We ran PBEsol on a (001) slab of NiTe [P4/nmm, tetragonal] (no spin) and found that its surface energy is 0.22 J/m².

We ran r2SCAN on the (01-11) surface of ZnH(OH) [P3m1] and found that its surface energy is 0.35 J/m².

When a (001) slab of NaNi$_{2}$AlO$_{6}$ [Cc, monoclinic] (no spin) is calculated with r²SCAN+U+rVV10 (remark: may be polar), the surface energy is 1.19 J/m².

We ran r2SCAN on a (100) slab of HfOs [Pm$\bar{3}$m, cubic] and found that its surface energy is 3.02 J/m².

When the (010) surface of ZnSiP2 [Pna21] is calculated with r2SCAN, the surface energy is 0.85 J/m².

We ran r2SCAN on a (10$\bar{1}$1) slab of Mn$_{2}$FeN$_{3}$ [P6$_{3}$/mmc, hexagonal] and found that its surface energy is 1.37 J/m².

When a (010) slab of MgPt$_{3}$In$_{5}$Te [Fmm2, orthorhombic] is calculated with PBEsol, the surface energy is 0.86 J/m².

We ran r2SCAN on the (210) surface of Sr2HfSiO6 [Fm-3m] and found that its surface energy is 1.41 J/m².